Computed values

Q: What does MACE-MPA-0 (machine-learned potential) give for AlInGaSb3 (P-4m2) (1 + 1 superlattice)?
A: The incompressibility is 47 GPa.

Task: estimate the PET-MAD-S 1.6+D3(BJ) (machine-learned potential) result for SnGeS3Se (P3m1) (1 + 1 superlattice).
Answer: incompressibility 37 GPa